- famatinite-type Cu$_{3}$SbSe$_{4}$: DFT (PBEsol) density of states within about 0.4 eV of the Fermi level 0.390 states/eV per atom
- In$_{6}$Rh$_{5}$ in Immm, orthorhombic: DFT (PBEsol) density of states within about 0.4 eV of the Fermi level 0.422 states/eV per atom, shear modulus (Hill average) 59.07 GPa, Young's modulus (Hill average) 156.7 GPa, Poisson's ratio (Hill average) 0.326
- ThS$_{2}$ (thorium disulfide) in Fm$\bar{3}$m, cubic, (111) surface plane, 11.4 Å film: PBEsol+SOC ionization potential 6.16 eV
- Al$_{2}$InP$_{2}$Sb in P3m1, trigonal, phosphorus-site silicon (next to 3 Al and 1 In), 25% Si: M06-SX density of states within about 0.4 eV of the Fermi level 0.120 states/eV per atom
- Au$_{2}$Sc$_{3}$Mg in P4/mmm, tetragonal, neutral antisite gold on the scandium sublattice (14-fold site), 54-atom cell: DFT (PBEsol) mean outward shift of the defect site's first shell of neighbours 0.025 Å, largest shift of a host atom 0.364 Å
- Rb2SrSnTe4 in I-42m: PBEsol+D3(BJ) (remark: doubtful: it includes the strain energy of another functional's geometry) formation energy -0.96 eV per atom
- Ag$_{2}$Pt in P$\bar{3}$m1, trigonal: hybrid DFT (HSE06) density of states within about 0.2 eV of the Fermi level 0.292 states/eV per atom, mean Fermi velocity 10.82 10⁵ m/s
- Rh$_{3}$Mn$_{2}$Sb(10$\bar{1}$0) surface in P$\bar{3}$m1, trigonal, 15.0 Å film: hybrid DFT (HSE06) (remark: doubtful: it includes the strain energy of another functional's geometry) surface energy 1.83 J/m²
- Ti3AlC in Pm-3m, Ge substituting for Ti, 1 in 24: hybrid DFT (HSE06) substitution energy 3.17 eV
- HfNi2Cu in I4/mmm, Zr substituting for Hf, 1 in 8: AM05 (remark: doubtful: it includes the strain energy of another functional's geometry) substitution energy 0.22 eV
- Zr5GeN8 in I-4: DFT (r2SCAN) mean electron effective mass 0.57 electron masses
- SrBi2ZrO6 in R3, neutral Sr vacancy, 40-atom cell: hybrid DFT (HSE06) computed widest gap near the Fermi level 3.203 eV, computed gap between filled and empty levels 3.203 eV
- AlPtRhMg in F$\bar{4}$3m, cubic, rhodium-site copper, 1 in 8: optPBE-vdW density of states within about 0.4 eV of the Fermi level 0.412 states/eV per atom
- MgGeAs$_{2}$ (magnesium germanium arsenide) in I$\bar{4}$2d, tetragonal, magnesium-site cobalt, 1 in 8: rSCAN net spin moment of the cell 3 μB, largest spin moment on one atom 2.315 μB
- SnHfGe$_{2}$O$_{8}$ in Cmmm, orthorhombic: DFT (PBEsol) bulk modulus 218 GPa
- Al$_{2}$CuNi$_{2}$Ti in Amm2, orthorhombic, neutral boron at an interstitial site, 24-atom cell, from the pure elements: r2SCAN+rVV10 formation energy 1.57 eV
- Al$_{4}$CoY$_{2}$Ge$_{2}$(101) surface in I4/mmm, tetragonal, 8.0 Å film: r2SCAN+rVV10 (remark: doubtful: it includes the strain energy of another functional's geometry) surface energy 1.72 J/m²
- Sn$_{2}$Cu$_{4}$Te$_{5}$S in P1, triclinic: DFT (r2SCAN) density of states within about 0.4 eV of the Fermi level 0.201 states/eV per atom, energy of mixing from Cu2SnS3 and Cu2SnTe3 in the Cc structure 15.25 meV/atom
- Bi$_{2}$Sr$_{2}$O$_{2}$S$_{3}$ in C2/m, monoclinic, oxygen-site phosphorus, 1 in 6: DFT (r2SCAN) net spin moment of the cell 1 μB, largest spin moment on one atom 0.511 μB
- NaHg5S6 in P1, close pair: r2SCAN+SOC computed widest gap near the Fermi level 1.143 eV, computed gap between filled and empty levels 0.030 eV
- CoSn4 in Ccce, (010) surface, 23.0 Å film: PET-OMat-S (machine-learned potential) surface energy 0.45 J/m²
- ZrTi3C2 in P-3m1, N substituting for C (next to 6 Ti), 1 in 12: r2SCAN+D3(BJ)-ATM substitution energy -2.10 eV
- SnV$_{4}$Ta$_{3}$ in P4/mmm, tetragonal: MS-B86bl density of states within about 0.4 eV of the Fermi level 1.152 states/eV per atom
- Sc$_{6}$BSe$_{5}$ in C2/m, monoclinic, neutral missing selenium atom (site 1 of 3), 36-atom cell: r2SCAN+D3(BJ)-ATM density of states within about 0.4 eV of the Fermi level 0.442 states/eV per atom
- Hg$_{3}$STe$_{2}$(100) surface in Imm2, orthorhombic, 4.5 Å film: vdW-DF-cx (remark: doubtful: it includes the strain energy of another functional's geometry) surface energy 0.23 J/m²
- Y2Sc4AlN7 in R-3m, neutral Y-on-Sc antisite (site 1 of 2), 42-atom cell: DFT (r2SCAN) computed widest gap near the Fermi level 0.425 eV, computed gap between filled and empty levels 0.425 eV
- PdCoV$_{6}$ in Pm$\bar{3}$, cubic: DFT (r2SCAN) volume 13.0 Å³ per atom
- In$_{5}$Zn$_{2}$Zr$_{2}$Hf$_{2}$ in Pm, monoclinic: DFT (r2SCAN) bulk modulus 100 GPa
- Ni$_{3}$Co$_{3}$La$_{3}$As$_{5}$P in P1, triclinic, middle pair: r2SCAN+rVV10 density of states within about 0.4 eV of the Fermi level 0.556 states/eV per atom
- Li$_{2}$H$_{8}$AsPC$_{2}$O$_{6}$ in P2$_{1}$, monoclinic: HSE06+D3 density 2.051 g/cm³, mean distance to the nearest neighbour 1.298 Å, lattice constant a 9.385 Å, lattice constant b 4.597 Å, lattice constant c 9.376 Å, β of the conventional cell 97.21 °
- ZnMgO$_{2}$ in P2/m, monoclinic, neutral fluorine at an interstitial site, 32-atom cell: hybrid DFT (HSE06) computed gap between filled and empty levels 0.000 eV
- In2Al4As3Sb3 in P1, P substituting for As (next to 3 Al and 1 In), 1 in 6: DFT (r2SCAN) lattice constant a 4.269 Å, lattice constant b 7.404 Å, lattice constant c 11.30 Å, mean distance from the doped site to its 4 nearest neighbours 2.503 Å, change in volume per atom -0.898 %